1. monoclinic In3 Mg1 Pd1 in P2_1/c, no. 14, (001) surface: r²SCAN+rVV10 surface energy 0.8 J/m2
2. D8m Cr5Si3: PBEsol bulk modulus 244 GPa
3. orthorhombic Ba3 In1 Ir1 in Pnma, no. 62: r2SCAN formation energy -0.3 eV/atom
4. cubic Ba2 Ni1 O6 W1 in Fm-3m, no. 225, (111) surface: r2SCAN adsorption energy of whole CH4 in r2SCAN -0.13 eV
5. orthorhombic Si1 W2 in Fddd, no. 70, (013) surface: r2SCAN work function 4.6 eV
6. orthorhombic Ni1 P1 Sc1 in Pnma, no. 62, nitrogen in an interstitial position (N_{i}): r2SCAN binding energy of one added N atom -0.77 eV, volume that one added N atom takes up 9.1 Å³, change of the cell's net moment with one N atom added 0.00 μB
7. orthorhombic Al1 Ce1 Cu4 in Cmmm, no. 65, (010) surface: r2SCAN surface energy 1.4 J/m2
8. CrB-type YSi, boron in an interstitial position (B_{i}): r2SCAN binding energy of one added B atom -1.59 eV, volume that one added B atom takes up 8.9 Å³, change of the cell's net moment with one B atom added 0.00 μB